Silicon incorporated on the carbon sublattice in COTi2 (I41/amd, tetragonal) (sublattice concentration 1/8) was studied in r²SCAN, where its DOS within ~0.4 eV of EF equals 0.390 states/eV per atom.
A neutral indium-on-scandium antisite in In2SSc2 (R-3m, rhombohedral) (35-site supercell) was studied in r²SCAN, where its average outward movement of the atoms coordinating the defect site equals -0.004 Å and its maximum host-atom displacement Δr_max equals 0.669 Å.
Within r²SCAN+rVV10, silicon incorporated on the gallium sublattice (site 6 of 7) in AsGa7P6 (R3m, rhombohedral) (sublattice concentration 1/21) is found to have an energy of substitution of 1.8 eV.
Cl8Hf3Zr (Cm, monoclinic) was studied in rVV10, where its formation energy from the elements equals -1.7 eV atom⁻¹.